DFT results

PtSe4 (P2_1/c) | rVV10 | density of states within about 0.2 eV of the Fermi level: 0.315 states/eV per atom | shear modulus (Hill average): 15.73 GPa | Young's modulus (Hill average): 41.40 GPa | Poisson's ratio (Hill average): 0.316
In4Al7GeAs10Sb2 (Pm), closely spaced impurity pair | DFT (r2SCAN) (remark: doubtful) | interaction energy of the pair (negative for attraction): -0.121 eV
BeCd4Te5 (I-4), Se-on-Te substitution (Se_Te) (next to 4 Cd), site fraction 1/20 | DFT (r2SCAN) | lattice constant a: 10.01 Å | lattice constant c: 6.372 Å | mean distance from the doped site to its 4 nearest neighbours: 2.680 Å | change in volume per atom: -0.942 %
MgZn4CdHg4Se4Te6 (P1) | DFT (r2SCAN) | formation energy: -0.51 eV per atom
Ni2CuIn (I-4m2), (100) surface plane, 3.7 Å thick film | PET-OMat-S (machine-learned potential) | surface energy: 1.26 J/m²
TaWCo4 (P6_3mc) | DFT (PBEsol) | density of states within about 0.4 eV of the Fermi level: 1.453 states/eV per atom | shear modulus (Hill average): 134.2 GPa | Young's modulus (Hill average): 349.9 GPa | elastic constant C11: 516.0 GPa | elastic constant C12: 199.1 GPa | elastic constant C13: 181.9 GPa
Co2Ni, (001) slab, ≈10-Å-thick layer, film plane {100} in the underlying cubic frame | hybrid DFT (HSE06) | density of states within about 0.2 eV of the Fermi level: 0.325 states/eV per atom | largest spin moment on one atom: 2.137 μB
WRh2 (I4_1/amd), (001) surface plane, 11.5 Å thick film | DFT (PBEsol) | calculated band gap: 0.00 eV
Nb4VIr5 (P4/mmm), (110) surface plane, 4.0 Å thick film | HSE12 (remark: doubtful: it includes the strain energy of another functional's geometry) | surface energy: 3.04 J/m²
BaZrO3 (R-3c), (10-10) surface plane, 5.1 Å thick film | DFT (r2SCAN) | calculated band gap: 3.41 eV [measured: bulk BaZrO3 (cubic perovskite, Pm-3m): band gap 5.33 eV]
TaAu5 (P-62m), (10-10) surface, 4.3 Å film | DFT (r2SCAN) | mean distance to the nearest neighbour: 2.773 Å | distance between the film's outermost nuclei: 2.855 Å | shortest distance between two atoms: 2.769 Å
Nb3Se4 (P6_3/m), (0001) surface plane, 8.6 Å thick film | hybrid DFT (HSE06) | calculated band gap: 0.00 eV [measured: bulk Nb3Se4 (Nb3Te4 type, P63/m): band gap 0 eV (a metal, no gap)]
high-temperature hexagonal BaAl2O4, As-on-O substitution (As_O) (5-fold site), x_As = 12.5% | hybrid DFT (HSE06) | lattice constant a: 5.355 Å | lattice constant c: 9.847 Å | mean distance from the doped site to its 2 nearest neighbours: 2.513 Å | change in volume per atom: 16.57 %
A15 Mo3Ir | hybrid DFT (HSE06) | density of states within about 0.4 eV of the Fermi level: 0.898 states/eV per atom
V2Se3 (P-1), (110) surface plane, 8.0 Å thick film | hybrid DFT (HSE06) (remark: not the ground state; doubtful: this k-mesh is coarse for a metal) | ionization potential: 5.45 eV
Ga3Al5N4P4 (Pm), Ge-on-Ga substitution (Ge_Ga) (next to 3 N and 1 P), site fraction 1/6 | r²SCAN+SOC | substitution energy: 1.39 eV
Ba2Ir3O9 (I23) | DFT (PBEsol) | density of states within about 0.4 eV of the Fermi level: 0.540 states/eV per atom
CoMoAs2 (P6_3/mmc), (10-10) surface plane, 5.9 Å thick film | MACE-MPA-0 (machine-learned potential) | surface energy: 1.35 J/m²
TiMoCu (P4/nmm) | vdW-DF3-opt1 | density of states within about 0.4 eV of the Fermi level: 0.597 states/eV per atom
Cd2SnGeAs4 (I-42m) | DFT (r2SCAN) | density of states within about 0.2 eV of the Fermi level: 0.065 states/eV per atom
LaPtPd4 (Cmmm) | AM05 | density of states within about 0.4 eV of the Fermi level: 0.737 states/eV per atom
Cr3CAs (Cmcm), (110) surface plane, 5.6 Å thick film | PBEsol+DMFT (remark: not the ground state) | calculated band gap: 0.00 eV
IrPS3Se (C2/m), 2D form, 2 layers thick | TASK | ionization potential: 5.87 eV
Re2Pd5Cu (I4/mmm) | DFT (PBEsol) | density of states within about 0.4 eV of the Fermi level: 1.423 states/eV per atom | spin polarisation near the Fermi level: -2.42 % | largest spin moment on one atom: 0.553 μB